Simulation summary

| Crystal | System | Theory | Remark | Site-projected net spin of p character (PAW sphere) [electrons] |
|---|---|---|---|---|
| α-quartz germanium dioxide | Al substitutional on Ge adjacent to a F substitutional on O, charge -1, spin 1/2, about C1 symmetry, nucleus: O with 2 Ge at 1.72 to 1.79 Å, 1.79 Å from the atom with the most spin | HSE | this charge is never the stable one | 0.046 |